First-principles data

We ran r2SCAN on Zr₅KN₆ (R3̄m) and found that its shear modulus is 112 GPa and its Young's modulus is 279 GPa.
We ran r2SCAN on IrVGe (F4̄3m) and found that its volume is 16 Å³ per atom.
When Sn₄Tl₃CsS₆ (100) (P1̄) is calculated with r2SCAN+rVV10, the surface energy is 0.3 J/m².
When AlCdGe₃Si₃AsS (R3m) is calculated with r2SCAN, the formation energy is -0.3 eV per atom.
When Ir₃Mg₂Si (P6₃/mmc) is calculated with r2SCAN, the shear modulus is 71 GPa and the Young's modulus is 189 GPa.
When diamminedichlorocadmium (Cmm2) is calculated with r2SCAN+rVV10, the density is 2.77 g/cm³, the energy above competing phases is -59 meV/atom and the cohesive energy is 3.24 eV/atom.
We ran r2SCAN+U on Cu₅Cs₃O₄ (P2₁/c) and found that its formation energy is -1.0 eV per atom.
Experiment gives SnS (Pnma) a shear modulus of 14.5 GPa (ultrasonic pulse echo) and a Young's modulus of 39.6 GPa (ultrasonic pulse echo). When alpha-tin(II) sulfide is calculated with r2SCAN+rVV10, the shear modulus is 22 GPa and the Young's modulus is 54 GPa.
We ran r2SCAN, of the electrons alone, at long wavelengths on Nb₃AlO₆ (P6₃22) and found that its birefringence is 1.383 and its refractive index is 2.978.
We ran r2SCAN on Rh₃Co₂Fe₃ (R3̄m) and found that its volume is 13 Å³ per atom.
When WScC₂ (101̄0) (P6₃/mmc) is calculated with r2SCAN, the work function is 3.7 eV.
We ran r2SCAN+rVV10 on Mo₆ThSe₈ (101̄1) (R3̄) and found that its surface energy is 0.8 J/m².